PBEsol ΔSCF on r2SCAN+rVV10 geometries run on α-cristobalite SiO2(101) with 4.9 Q³ silanols/nm², C atom (in C16H36MgN4; bonded to 3 H and C; C-C 1.50 Å; one of 2 alike) of reacted bis(N,N'-diisopropylacetamidinato)magnesium (turned into C16H36MgN4 (with H2 from the slab, on O)), surface concentration Γ = 0.61 nm⁻² (remark: not checked against measurements; other products may be lower) finished: core-level C 1s binding-energy shift (relative to C bonded to 3 H and C in gaseous Mg(iPr-amd)2, C-C 1.51 Å) = 1.04 eV